Hf1 Pt3 S8 [C2/m], 2D form, 2 layers by HISS => electron affinity χ 4.89 eV
Cu1 Ga1 Hf1 Pd1 [F-43m], (110)-oriented surface, 4.4 Å film by DFT (r2SCAN) => E_vac − EF 4.20 eV
Zr4IrPt [P4/mcc] by DFT (r2SCAN) (remark: doubtful: the average over energy may be far from the value at the Fermi level itself, and can even change the other way) => density of states N(E) averaged over approximately EF ± 0.4 eV 1.098 states/eV per atom
Ag3 Li1 Lu4 Te8 [P-3m1] by DFT (r2SCAN) => CBM effective mass 0.50 m_e
Al1 C2 Sn1 Ti4 [P-6m2], (11-20)-oriented surface, 4.6 Å film by HSE12s => E_vac − EF 3.59 eV
Sn1 Zr2 [I4/mmm] by PET-MAD-S 1.6 (machine-learned potential) => E_form -0.44 eV atom⁻¹
Ca3 Ga1 Mg2 [Cmmm], (100)-oriented surface, 8.0 Å film by TASK => density of states N(E) averaged over approximately EF ± 0.2 eV 0.651 states/eV per atom
As2 S2 Se1 [P21/c] by rVV10 (remark: doubtful: it relaxed to a cell whose proportions differ from the given one's by over 8%) => E_form -0.19 eV atom⁻¹